formula  symmetry  system  functional  atomic volume [Å3/atom]
tetragonal Al3 Ga1 Ni4  P4/mmm  -  PET-OMat-S (machine-learned potential)  12
orthorhombic Hf1 Nb1 Si4 Ti2  Pmmm  at 5 GPa  PET-OMAD-S (machine-learned potential)  15
rhombohedral Co1 Mo2 Ni1 Si2  R-3m  -  DFT (PBEsol)  14
hexagonal Ca1 O2 Sr1  P-6m2  -1% uniaxial strain along [1-100]  rigid-ion Morse (force field)  15
InGa2AlS6  R3  -  DFT (PBE)  19
SnGe  F-43m  -  AM05  29
hexagonal Al1 Ni4 Y1  P-6m2  +1% biaxial strain in the (10-10) plane  SevenNet-0 (machine-learned potential)  14
orthorhombic Cs1 Fe1 O4 Si1  Pna21  -  PBE+U  18